Task: estimate the harmonic transition-state theory on RPBE//rev-vdW-DF2 result for SiH3CH3* → SiH2CH3* + H* on the Si-terminated tetragonal WSi2(112) surface with 4.0 N(CH3)2/nm² preadsorbed (periodic surface cell of 1.24 square nanometres).
Answer: 300 °C reverse rate constant per site at unit coverages, log10(k/s⁻¹) -1.2 and log10 of the reactive sticking coefficient at 300 °C, neglecting site blocking by the layer -20.4

Q: What does harmonic transition-state theory on rev-vdW-DF2 give for the reaction Si2H6* → 2 SiH3* on Rh(111) precovered with 1.3 hfac per nm² (1.57 nm² cell, hfac: hexafluoroacetylacetonate) (remark: this method missed its lab check on clean surfaces' barriers; the path may rise further; only an estimate, as no saddle converged; further bonds break past the saddle)?
A: The 300 °C reverse rate constant per site at unit coverages, log10(k/s⁻¹) is -29.7 and the log10 of the reactive sticking coefficient at 300 °C, neglecting site blocking by the layer is -3.3.

Q: What does harmonic transition-state theory on r2SCAN+rVV10//rev-vdW-DF2 give for the reaction AlH(CH3)2* → Al(CH3)2* + H* on Al-terminated θ-CuAl2(001) precovered with 2.2 dmap per nm² (1.83 nm² cell, dmap: 1-dimethylamino-2-propoxide) (remark: the same calculation in rev-vdW-DF2 missed its lab check on clean surfaces' barriers; the surface itself rearranges)?
A: The 300 °C reverse rate constant per site at unit coverages, log10(k/s⁻¹) is 10.1 and the log10 of the reactive sticking coefficient at 300 °C, neglecting site blocking by the layer is 0.0.

Task: estimate the harmonic transition-state theory on r2SCAN+rVV10//rev-vdW-DF2 result for the SiCl3OC(CH3)(CHC(CH3)(O))* → acac* + SiCl3* step on NiSi(010) (Ni/Si termination, axes b < a < c) (acac: acetylacetonate) (remark: the same calculation in rev-vdW-DF2 missed its lab check on barriers; the path may rise further; only an estimate, as no saddle converged).
Answer: 300 °C reverse rate constant per site at unit coverages, log10(k/s⁻¹) -2.1 and log10 of the reactive uptake coefficient per gas-surface collision at T = 300 °C 0.0

Q: What does harmonic transition-state theory on RPBE//rev-vdW-DF2 give for the loss of Cl from Al(CH3CH(CH2)CH3)3Cl* to form Al(CH3CH(CH2)CH3)3* + Cl* on the IrAl(110) facet with a mixed aluminum–iridium top layer (remark: the saddle has no imaginary mode on a rigid slab; the barrier may be too low, as DFT didn't follow the whole path)?
A: The 300 °C reverse rate constant per site at unit coverages, log10(k/s⁻¹) is 9.5.

Task: estimate the harmonic transition-state theory on r2SCAN+rVV10//rev-vdW-DF2 result for the surface reaction AlI3(ads) + NiCl2(ads) → AlClI3(ads) + NiCl(ads) on Al-terminated NiAl(100) (remark: the same calculation in rev-vdW-DF2 missed its lab check on barriers; an adsorbate has partly split; close to its periodic image, so may depend on the cell's size; further bonds break past the saddle).
Answer: 300 °C reverse rate constant per site at unit coverages, log10(k/s⁻¹) 6.5

Q: What does harmonic transition-state theory on RPBE//rev-vdW-DF2 give for the reaction CH3OH* → CH3* + OH* on Ru(0001) precovered with 5.9 C2H5 per nm² (1.02 nm² cell) (remark: the program warned about an electronic state; a lower path, on which other bonds change too, may exist)?
A: The 300 °C reverse rate constant per site at unit coverages, log10(k/s⁻¹) is -6.7 and the log10 of the reactive sticking coefficient at 300 °C, neglecting site blocking by the layer is -29.1.

Task: estimate the harmonic transition-state theory on rev-vdW-DF2 result for the reaction Ta(NH2)Cp(CO)2* → TaCp(CO)2* + NH2* on N-terminated ε-TaN(10-11) (remark: this method missed its lab check on barriers; a pose with a barely broken bond is lower; further bonds break past the saddle).
Answer: 300 °C reverse rate constant per site at unit coverages, log10(k/s⁻¹) 2.5

Q: What does harmonic transition-state theory on rev-vdW-DF2 give for the reaction SiH2Cl2* → SiH2Cl* + Cl* on Si-terminated CoSi2(111) precovered with 3.4 (EtCp) per nm² (periodic surface cell of 1.49 square nanometres) (remark: this method missed its lab check on clean surfaces' barriers; the layer rearranges into a lower form than its reference; the layer has a lower arrangement that the search missed; only an estimate, as no saddle converged)?
A: The 300 °C reverse rate constant per site at unit coverages, log10(k/s⁻¹) is -0.2.

Q: What does harmonic transition-state theory on optB88-vdW//rev-vdW-DF2 give for the decomposition of Si3H8* to SiH3SiHSiH3* + H* over silicon-terminated Mo3Si(110) with preadsorbed fluorine (14.8 atoms/nm²) (periodic surface cell of 1.35 square nanometres) (remark: the same calculation in rev-vdW-DF2 missed its lab check on clean surfaces' barriers; the surface itself rearranges; the layer rearranges into a lower form than its reference; counts from the reactant's rearranged layer; may include a further rebuilding of the surface)?
A: The 300 °C reverse rate constant per site at unit coverages, log10(k/s⁻¹) is 4.1.

Task: estimate the harmonic transition-state theory on r2SCAN+rVV10//rev-vdW-DF2 result for the decomposition of adsorbed Mo(NH3)P(PF3)2 to adsorbed MoP(PF3)2 and NH3 over the Mo/N-terminated (001) surface of β-Mo2N (remark: the same calculation in rev-vdW-DF2 missed its lab check on barriers; the program warned about an electronic state).
Answer: 300 °C reverse rate constant per site at unit coverages, log10(k/s⁻¹) 5.9

Task: estimate the harmonic transition-state theory on RPBE//rev-vdW-DF2 result for WOF4(a) + Si(CH3)3(a) → WOF3(a) + SiF(CH3)3(a) on a W(110) surface (remark: the path may rise further; only an estimate, as no saddle converged; further bonds break past the saddle).
Answer: 300 °C reverse rate constant per site at unit coverages, log10(k/s⁻¹) -8.6

Q: What does harmonic transition-state theory on r2SCAN+rVV10//rev-vdW-DF2 give for the reaction Ni(CH2CHCH2)* + H* → Ni* + CH3CHCH2* on Al-terminated Ni2Al3(10-11) (remark: the same calculation in rev-vdW-DF2 missed its lab check on barriers; the surface itself rearranges; the saddle is only one stage's, and another may be higher; a lower minimum than the products' lies just after the saddle; DFT didn't follow the whole path)?
A: The 300 °C reverse rate constant per site at unit coverages, log10(k/s⁻¹) is 2.4.

Task: estimate the harmonic transition-state theory on optB88-vdW//rev-vdW-DF2 result for the cleavage of Si3H8* into SiH3SiHSiH3* and H* on the (100) face of Co/Si-terminated CoSi predosed with 2.6 acac per square nanometre (1.56 nm² cell, acac: acetylacetonate) (remark: the same calculation in rev-vdW-DF2 missed its lab check on clean surfaces' barriers).
Answer: 300 °C reverse rate constant per site at unit coverages, log10(k/s⁻¹) 12.6 and log10 of the reactive sticking coefficient at 300 °C, neglecting site blocking by the layer 0.0

Task: estimate the harmonic transition-state theory on optB88-vdW//rev-vdW-DF2 result for the splitting of surface-bound H2O2 into 2 surface-bound OH fragments on the (110) face of molybdenum already carrying 2.9 (CH3)3CN per square nanometer (periodic surface cell of 1.75 square nanometres) (remark: the same calculation in rev-vdW-DF2 missed its lab check on clean surfaces' barriers; no saddle, as the path falls straight to the products; may be too fast, as any rise to the separated fragments isn't counted; a reactant or product has no intact minimum).
Answer: 300 °C reverse rate constant per site at unit coverages, log10(k/s⁻¹) -33.5

Task: estimate the harmonic transition-state theory on r2SCAN+rVV10//rev-vdW-DF2 result for the reaction NH* → H* + N* on Ir(211) precovered with 9.1 NH per nm² (1.09 nm² cell) (remark: the same calculation in rev-vdW-DF2 missed its lab check on clean surfaces' barriers; the layer rearranges into a higher form than its reference, and a lower one may exist; the barrier may be too high, as the path starts above the reactants' lowest state).
Answer: 300 °C reverse rate constant per site at unit coverages, log10(k/s⁻¹) 5.5

Q: What does harmonic transition-state theory on r2SCAN+rVV10//rev-vdW-DF2 give for the reaction SiH4* → SiH3* + H* on Si-terminated tetragonal MoSi2(112) precovered with 3.6 (Cp) per nm² (periodic surface cell of 1.65 square nanometres) (remark: the same calculation in rev-vdW-DF2 missed its lab check on clean surfaces' barriers; the layer rearranges into a higher form than its reference, and a lower one may exist; the barrier may be too high, as the path starts above the reactants' lowest state; the search may have missed a lower arrangement of the layer)?
A: The 300 °C reverse rate constant per site at unit coverages, log10(k/s⁻¹) is 0.0.